Computed values

Formula, Symmetry, Method, Enthalpy of formation [eV/atom]
GaBNAs, Pmc21, r²SCAN+SOC, -0.22